Compound & Space group & Case & Theory & Result \\
\hline
Ni$_{2}$Pt$_{4}$Ge$_{3}$ & Amm2 & - & SevenNet-l3i5 (machine-learned potential) & energy of formation -0.34 eV/atom \\
CdSiP2 & R3m & (11-20) surface, 3.9 Å film & PBEsol & electron affinity 4.35 eV \\